r²SCAN gives Ti$_{2}$Ga$_{5}$ (P4/mbm) a density of states within about 0.4 eV of the Fermi level of 0.511 states/eV per atom.

r²SCAN predicts that CoAgRu (P2/m) has a volume of 14.2 Å³/atom.

PBEsol predicts that ordered Mg$_{0.5}$Zn$_{0.5}$VO$_{3}$ (Amm2) has a mean distance from Zn to its 5 nearest neighbours of 2.035 Å.

PBEsol gives Cd$_\text{Pd}$ (site 1 of 2) in alpha-NbPd$_{3}$ (1 in 27) a substitution energy of 0.78 eV.

r2SCAN+SOC gives Tl$_{2}$Pb$_{2}$Se$_{3}$(1 1 0) surface (C2/m) (12.4 Å film) an ionization energy of 4.71 eV.

HISS gives MoPt$_{2}$Cu(1 1 0) surface (P4/mmm) (3.9 Å film) a work function of 5.10 eV.

PBEsol predicts that AlGaSi2O6 (P31m) has a hole mass (harmonic mean over directions) of 0.689 m_e and an energy of mixing from GaSiO3 and AlSiO3 in the P-31m structure of -18.08 meV/atom.

HSEsol predicts that CsLaTe$_{2}$(11$\bar{2}$0) surface (R$\bar{3}$m) (14.1 Å film) has an ionization energy of 4.64 eV.